Computed values

GAM predicts that cesium nitrite in C2, no. 5 has an aggregate shear-wave velocity V<sub>S</sub> of 1.001 km s⁻¹ and a Debye temperature from elastic constants of 114.8 K.
PBEsol gives AcAg<sub>2</sub>BSe<sub>3</sub>S in P1, no. 1 an aggregate shear-wave velocity V<sub>S</sub> of 1.865 km s⁻¹ and a Debye temperature from elastic constants of 224.6 K.
PET-MAD-S 1.6 (machine-learned potential) gives Rb<sub>2</sub>Sc<sub>2</sub>F<sub>4</sub>BrCl<sub>3</sub> in I4mm, no. 107 an aggregate shear-wave velocity V<sub>S</sub> of 2.751 km s⁻¹ and a Debye temperature from elastic constants of 317.1 K.
PET-MAD-S 1.6 (machine-learned potential) gives Na<sub>3</sub>LiSr<sub>2</sub>Se<sub>4</sub> in Cm, no. 8 an aggregate shear-wave velocity V<sub>S</sub> of 2.361 km s⁻¹ and a Debye temperature from elastic constants of 260.9 K.
PET-OMat-S (machine-learned potential) predicts that Cs2Sn2Te5S in P1 has an aggregate shear-wave velocity V<sub>S</sub> of 1.019 km s⁻¹ and a Debye temperature from elastic constants of 95.70 K.
PBEsol predicts that In<sub>3</sub>P<sub>2</sub>As in C222, no. 21 has an aggregate shear-wave velocity V<sub>S</sub> of 2.444 km s⁻¹ and a Debye temperature from elastic constants of 273.1 K.
PET-OMat-S (machine-learned potential) gives Mn<sub>2</sub>PtNi<sub>9</sub> in P-3m1, no. 164 an aggregate shear-wave velocity V<sub>S</sub> of 2.953 km s⁻¹ and a Debye temperature from elastic constants of 433.9 K.
HSE06 predicts that RhCuAl<sub>2</sub> in P4/mmm, no. 123 has an aggregate shear-wave velocity V<sub>S</sub> of 3.013 km s⁻¹ and a Debye temperature from elastic constants of 426.1 K.
PBEsol gives Al<sub>4</sub>PAs<sub>2</sub>Sb in P-42m, no. 111 an aggregate shear-wave velocity V<sub>S</sub> of 3.225 km s⁻¹ and a Debye temperature from elastic constants of 372.2 K.
PBEsol predicts that TaVNb<sub>2</sub>W<sub>2</sub>C<sub>6</sub> in Amm2, no. 38 has an aggregate shear-wave velocity V<sub>S</sub> of 4.350 km s⁻¹ and a Debye temperature from elastic constants of 658.1 K.
PET-MAD-S 1.6 (machine-learned potential) gives CaAuAgSiGe in C2221 an aggregate shear-wave velocity V<sub>S</sub> of 2.135 km s⁻¹ and a Debye temperature from elastic constants of 264.1 K.
SevenNet-l3i5 (machine-learned potential) gives Hf<sub>2</sub>ZrTa<sub>3</sub>Mn<sub>6</sub> in Cmmm, no. 65 an aggregate shear-wave velocity V<sub>S</sub> of 1.377 km s⁻¹ and a Debye temperature from elastic constants of 187.7 K.
MACE-MPA-0 (machine-learned potential) predicts that Hf3ZrO8 in P1 has an aggregate shear-wave velocity V<sub>S</sub> of 3.176 km s⁻¹ and a Debye temperature from elastic constants of 463.2 K.
PBEsol predicts that La<sub>2</sub>YRu<sub>3</sub>Si<sub>6</sub> in C2/m, no. 12 has an aggregate shear-wave velocity V<sub>S</sub> of 2.539 km s⁻¹ and a Debye temperature from elastic constants of 322.6 K.
PBEsol predicts that Mo<sub>3</sub>Cr in Immm, no. 71 (remark: doubtful: two programs disagree under PBEsol) has an aggregate shear-wave velocity V<sub>S</sub> of 3.488 km s⁻¹ and a Debye temperature from elastic constants of 477.7 K.
HSE06 predicts that YCo<sub>2</sub>P<sub>2</sub> in I4/mmm, no. 139 has an aggregate shear-wave velocity V<sub>S</sub> of 4.274 km s⁻¹ and a Debye temperature from elastic constants of 588.6 K.
r²SCAN predicts that Sn<sub>2</sub>Ge<sub>3</sub>Si<sub>3</sub> in Cmm2, no. 35 has an aggregate shear-wave velocity V<sub>S</sub> of 3.245 km s⁻¹ and a Debye temperature from elastic constants of 368.0 K.
PBEsol gives CsAlSeS in Ama2, no. 40 an aggregate shear-wave velocity V<sub>S</sub> of 1.437 km s⁻¹ and a Debye temperature from elastic constants of 146.1 K.
PBEsol gives LuIn2Ga2N5 in Imm2 an aggregate shear-wave velocity V<sub>S</sub> of 2.742 km s⁻¹ and a Debye temperature from elastic constants of 381.0 K.
PET-OMAD-S (machine-learned potential) gives KNaAg<sub>2</sub>C<sub>4</sub>N<sub>4</sub> in P2/m, no. 10 an aggregate shear-wave velocity V<sub>S</sub> of 1.706 km s⁻¹ and a Debye temperature from elastic constants of 208.5 K.
LDA predicts that TeSe<sub>5</sub> in C2, no. 5 has an aggregate shear-wave velocity V<sub>S</sub> of 2.015 km s⁻¹ and a Debye temperature from elastic constants of 229.8 K.
PBEsol gives InGaS<sub>2</sub> in Pmn2<sub>1</sub>, no. 31 (remark: doubtful: it relaxed to a cell whose proportions differ from the given one's by over 8%) an aggregate shear-wave velocity V<sub>S</sub> of 2.281 km s⁻¹ and a Debye temperature from elastic constants of 271.4 K.
r²SCAN gives Sc<sub>5</sub>YN<sub>6</sub> in Pmmm, no. 47 an aggregate shear-wave velocity V<sub>S</sub> of 5.849 km s⁻¹ and a Debye temperature from elastic constants of 838.6 K.
r²SCAN predicts that hcp Fe in P63/mmc (remark: doubtful: two programs disagree under PBEsol) has an aggregate shear-wave velocity V<sub>S</sub> of 4.590 km s⁻¹ and a Debye temperature from elastic constants of 706.8 K. As measured, Fe (Im-3m) has a transverse speed of sound of 3224 m/s (293 K). As measured, Fe (phase not stated) has a Debye temperature of 470 K (low-temperature limit, approximate).